- LaNi2Ga4 (Pnma): r2SCAN ΔH_f -0.57 eV/atom
- ZnGeP (C2/m): r2SCAN ΔH_f -0.14 eV/atom
- cubic double perovskite Ba2O6OsSc: r2SCAN ΔH_f -2.79 eV/atom
- tetragonal Ga3Mg4Zn (P4/mmm): r2SCAN ΔH_f -0.10 eV/atom